DFT results

GGA-PBEsol gives cubic Ta₃NbCo₄Ge₄ (P-43m) a modulus of rigidity (Hill average) of 109.5 GPa, an isotropic Young's modulus in the Voigt–Reuss–Hill (VRH) scheme of 279.0 GPa, a maximum phonon frequency at Γ (simulation cell) of 318.2 cm^-1, an E_mix (ref. NbCoGe and TaCoGe, both F-43m) of -0.309 meV per atom, a Hill-averaged Poisson ratio of 0.274 and a longitudinal wave speed c_L in a polycrystal of 5.721 km/s.
PET-OMat-S (machine-learned potential) gives rhombohedral Be₃Zn₂S₅ (R3m) a modulus of rigidity (Hill average) of 46.79 GPa, an isotropic Young's modulus in the Voigt–Reuss–Hill (VRH) scheme of 117.7 GPa, a C11 of 146.0 GPa, a C12 of 47.44 GPa, a C13 of 41.08 GPa and a C33 of 177.3 GPa.